Calculated properties

initially bare TiN(100), then modified (N replaced by O: 1.4 per nm²), recoil ejection of Ti from the surface, kick along the outward normal to the Ti atom, which has 4 Ti-N and 1 Ti-O bonds to the surface and lies 0.20 Å below the highest atom, 0.71 nm² cell at 0 K by r2SCAN molecular dynamics (remark: not checked against measurements; the free atom's calculated spin isn't the real one's) => threshold recoil energy 8.62 eV, ratio of the threshold recoil energy to the frozen-atom removal energy 0.98
Si on C's site near the interface of Al2O3 on 4H-SiC(0001), 0.5 Å into the 4H-SiC from interface 2, the C face, (000-1), of 4H-SiC against Al2O3, at a site bonded to 1 O + 3 Si by HISS (remark: one site in one model; shallow levels aren't counted; involves a charge that breaks a bond of the interface's own) => stable charge with the Fermi level at the VBM of 4H-SiC 2 e, stable charge with the Fermi level at the CBM of 4H-SiC -2 e
Al7BN8 [No. 8], Nb(Al) center, chemically ordered alloy, 4b site, 4 N neighbors, mean bond length 1.90 Å by HSE06 (remark: the carriers may be the host's own; a charge may not be stable) => lowest stable charge -2 e
MoS2, recoiling S atom, 2H polytype, bonded to 3 Mo, 150-atom cell at 0 K, at r2SCAN+rVV10's lattice, kicked along [-1 0.04 0.96 0.42], 4° from pointing at a bonded neighbour, on a line that passes 0.2 Å from the Mo atom 2.4 Å ahead, one trajectory after a recoil of 24.8 eV by r2SCAN molecular dynamics => kinetic energy of the struck atom (at 39.93 fs) 6.35 eV, kinetic energy of the struck atom (at 58.81 fs) 3.19 eV, kinetic energy of the struck atom (at 87.36 fs) 0.90 eV, kinetic energy of the struck atom (at 132.12 fs) 0.80 eV, kinetic energy of the struck atom (at 196.41 fs) 0.62 eV, kinetic energy of the struck atom (at 298.23 fs) 0.00 eV
reaction Ti(CH3)Cp2* → Ti(CH3)(Cp)* + (Cp)* on Si/Ti-terminated Ti5Si3(0001) by harmonic transition-state theory on optB88-vdW//rev-vdW-DF2 (remark: the same calculation in rev-vdW-DF2 missed its lab check on barriers; the program warned about an electronic state; an adsorbate's ring lies on the surface, and has nearly left its metal; an earlier saddle may be higher) => log10 of the forward rate constant in s⁻¹ (200 °C) 4.9, log10 of the forward rate constant in s⁻¹ (300 °C) 6.2, log10 of the forward rate constant in s⁻¹ (400 °C) 7.2
t-PbZr0.5Ti0.5O3(001) (space group P4mm) between Rh-terminated RhAl(001) electrodes in short circuit, 17 cation planes thick, ending in PbO, ordered alloy, CsCl-type RhAl strained to fit the film, abrupt single-domain model by r2SCAN+rVV10 (remark: not checked against measurements; the electrode is strained by up to 5.2%) => out-of-plane electric field in the film (negative if it opposes the polarization) -1.2 MV/cm
excess Ni atom in non-crystalline Ga2O3, +2 charge state, average over supercells by HSE06 on r2SCAN geometries (remark: not checked against measurements; a learned potential made the glass) => barrier to migrate 10 Å from its lowest site 2.60 eV
antipolar Pbca-HfO2 with 12.5% of the host cations replaced by yttrium and 6.25% by tungsten, zero pressure, one Hf26Y4W2O64 SQS by PBEsol (remark: not checked against measurements) => energy relative to the polar Pca21 phase -8.4 meV per formula unit
α-cristobalite SiO2(101) surface with a single-silanol density of 4.9 nm⁻², reaction O-Cu(hfac)* + H2O → O-Cu(OH)* + Hhfac (co-reactant's ligand exchange; following O-H* + Cu(hfac)2 → O-Cu(hfac)* + Hhfac; the grafted Cu is bonded to one O of the surface), 1.63 nm² supercell by RPBE//r2SCAN+rVV10 (remark: not checked against measurements) => adsorption energy before reaction (negative if bound) -0.43 eV, reaction energy (from the separated reactants to the separated products) 0.44 eV, reaction energy (from the separated reactants to the adsorbed products, before desorption) 0.84 eV, desorption energy of the gaseous product -0.40 eV
the reactant complex of the gas-phase ligand exchange WH2(O)F2 + AlH3 → WH3(O)F + AlH2F, singlet by ωB97M-V//ωB97X-D3(BJ) (remark: not checked against measurements) => enthalpy at 298 K relative to the separated reactants -151.2 kJ/mol
reaction Ni(EtCp)2(g) + SiH3CH3(g) → NiSi(s) + 2 cyclo[C(CHCH3)CHCHCHCH](g) + 1/2 C2H4(g) + 3 H2(g) by ωB97M(2) with measured sublimation enthalpies and rev-vdW-DF2's formation energy of the solid (remark: the same calculation in ωB97M-V missed its lab check) => reaction enthalpy at 298 K 2.19 eV
cobalt monosilicide [No. 198], bound N–vacancy pair, with the vacancy on the Co site, by r2SCAN+rVV10 on rescaled r2SCAN geometries (remark: not checked against measurements) => log10 of the vacancies per host atom needed to trap half of the N (100 °C) -11.2, log10 of the vacancies per host atom needed to trap half of the N (400 °C) -6.4, log10 of the vacancies per host atom needed to trap half of the N (800 °C) -4.2
IGZO [No. 10], Zn(Ga)-V(O) complex, Ga and Zn ordered in rows, charge 0, spin 1/2, on the O site with 2 Ga and 2 Zn at a mean 1.99 Å, about Cs symmetry, nucleus: In with 6 O at 2.15 to 2.21 Å, 3.57 Å from the atom with the most spin, mean of 2 alike by HSE06 (remark: this charge is never the stable one) => quadrupole coupling eQVzz/h of ¹¹⁵In 142 MHz, field-gradient asymmetry η 0.69, net spin on the atom (in its Voronoi cell) 0.003 electrons, net s spin on the atom (in its PAW sphere) 0.002 electrons, net p spin on the atom (in its PAW sphere) 0.001 electrons
ordered Hf0.5Zr0.5O2 [No. 7], C(O)-Ga(Hf) complex, polar orthorhombic phase, Hf and Zr in alternate (001) planes, charge +1, at a 4-fold site of O, C1 symmetry, local vibrational mode: the highest of 2 by HSE06 at r2SCAN's lattice (remark: its lab check passed, but had no case like this) => harmonic wavenumber 978 cm-1
monoclinic ZrO2 [P21/c], C on O's site next to Y on Zr's site, charge -1, at a 4-fold site of O, C1 symmetry, atom: the defect's C, with 1 O, 3 Zr and 1 Y as neighbours by r2SCAN => single-atom (Einstein) wavenumber (stiffest axis, with all other atoms held) 776 cm-1, single-atom (Einstein) wavenumber (middle axis, with all other atoms held) 631 cm-1, single-atom (Einstein) wavenumber (softest axis, with all other atoms held) 531 cm-1
amorphous Ga-Zn mixed oxide with a molar Ga-to-Zn ratio of 1:2, O atom (bonded to 1 Ga and 2 Zn; 3.02 Å from the defect) at interstitial H (charge -1; as a hydroxyl; nearest metals Zn at 2.3 Å, Zn at 2.4 Å, Zn at 2.6 Å, Zn at 2.7 Å and Ga at 3.0 Å) by r2SCAN (remark: not checked against measurements; a learned potential made the glass; metals trap two of the electrons, and in HSE06 such forms are almost never as stable as charge +1; includes a lasting rearrangement of the glass; without the cell's charged background, about 0.2 eV higher per unit of positive charge; with the core hole its sign may differ) => initial-state O 1s binding-energy shift (relative to its element's mean in the defect-free film) -0.11 eV, initial-state O 1s binding-energy shift (relative to the same atom without the defect) 0.18 eV
amorphous In-Zn mixed oxide with a molar In-to-Zn ratio of 5:1, O atom (bonded to 4 In; 3.59 Å from the defect) at an O vacancy (charge +2; the missing O was bonded to 3 In; nearest metals In at 2.1 Å, In at 2.1 Å, In at 2.7 Å, Zn at 3.0 Å and In at 3.8 Å) by r2SCAN (remark: such values missed their lab check; a learned potential made the glass) => quadrupole coupling C_Q of ¹⁷O -1.88 MHz, field-gradient asymmetry η 0.78
silicon, Pt(Si)-C(i) complex, net magnetization 1 μB (q = +1), 0 μB (q = 0), metastable geometry for q = +1 by HISS (remark: the same atoms are lower as another defect; the spin is unsure; such values missed their lab check) => emission width at 0 K (electron capture at charge +1) 0.12 eV
decomposition of surface-bound (CH3)2NNH2 to surface-bound CH3N(CH2)NH2 and H on Rh(111) with 6.0 coadsorbed Cl atoms per nm², supercell area of 1.01 nm² by r2SCAN+rVV10//rev-vdW-DF2 (remark: the same calculation in rev-vdW-DF2 missed its lab check on clean surfaces' barriers; the slab's lower magnetic state isn't used) => activation barrier from the adsorbed reactant 0.64 eV, energy of the transition state less that on the clean surface, both relative to the gas 0.17 eV
amorphous In-Zn mixed oxide with a molar In-to-Zn ratio of 1:2, 11 O atoms (those within 4 Å of the defect) at an O vacancy (charge +2; the missing O was bonded to 3 Zn; nearest metals Zn at 2.1 Å, Zn at 2.2 Å, Zn at 2.8 Å, Zn at 2.8 Å and Zn at 3.2 Å) by r2SCAN (remark: not checked against measurements; a learned potential made the glass; without the cell's charged background, about 0.2 eV higher per unit of positive charge) => mean initial-state O 1s binding-energy shift (relative to the same atoms without the defect) 0.09 eV
O vacancy near the a-Al2O3/SnO(001) interface, site with bonds to 2 Al in the amorphous Al2O3 layer, 0.8 Å from interface 2, EF at the top of the SnO valence band, with respect to O2 molecules by HSE06+D3(BJ) (remark: one site in one model; not checked against measurements) => formation energy (charge +1) 6.24 eV, formation energy (charge 0) 5.86 eV
gaseous Ti(NHtBu)(OMe)3, name: (tert-butylamido)trimethoxotitanium by binary-encounter-Bethe (BEB) theory on G0W0 levels//ωB97X-D3(BJ) (remark: not checked against measurements) => peak total electron-impact ionization cross section 33.3 Å², electron energy at the peak of the ionization cross section 78 eV
ZrO2:(Ca,Nb) in the polar Pca2₁ phase, on 6.25% and 12.5% of cation sites respectively, zero pressure, one Zr26Nb4Ca2O64 SQS by LDA (remark: not checked against measurements) => mean optical permittivity 5.62
a-In–Ga–Zn–O with cation ratio In:Ga:Zn = 3:1:1, Ga atom (bonded to 4 O; to 5 O without the defect; 2.12 Å from the defect) at an O vacancy (charge +2; the missing O was bonded to 2 In and 1 Ga; nearest metals Ga at 2.1 Å, In at 2.2 Å, In at 2.3 Å, In at 3.1 Å and Zn at 3.4 Å) by LAK on r2SCAN geometries (remark: such values missed their lab check; a learned potential made the glass) => quadrupole coupling C_Q of ⁷¹Ga 9.2 MHz